BaSrGaAl in Amm2; r2SCAN; electrons per atom (filled shells, Ba 5p): 6.0; band centre from the Fermi level (filled shells, Ba 5p): -13.97 eV; electrons per atom (filled shells, Ga 4s): 1.4; band centre from the Fermi level (filled shells, Ga 4s): -5.90 eV; electrons per atom (filled shells, Ga 4p): 3.0; band centre from the Fermi level (filled shells, Ga 4p): -1.43 eV
MnCrWO6 in P-1; r2SCAN+U; electrons per atom (filled shells, O 2p): 4.9; band centre from the valence band top (filled shells, O 2p): -3.58 eV
Er4NiGa12 in Im-3m; r2SCAN; electrons per atom (filled shells, Er 5d): 2.4; band centre from the Fermi level (filled shells, Er 5d): -2.97 eV; electrons per atom (filled shells, Ni 3d): 8.9; band centre from the Fermi level (filled shells, Ni 3d): -2.42 eV; electrons per atom (filled shells, Ga 4s): 1.1; band centre from the Fermi level (filled shells, Ga 4s): -6.53 eV
C11H17NO6 in P2_1; r2SCAN+rVV10; electrons per atom (filled shells, C 2p): 2.6; band centre from the valence band top (filled shells, C 2p): -4.71 eV; electrons per atom (filled shells, H 1s): 0.7; band centre from the valence band top (filled shells, H 1s): -4.60 eV; electrons per atom (filled shells, O 2p): 4.4; band centre from the valence band top (filled shells, O 2p): -3.36 eV